Simulation summary

r²SCAN run on Cd2Ti4N3 (P-6m2), face: (1 0 6) finished: proportion of the equilibrium crystal habit covered by {106} faces = 0.0 %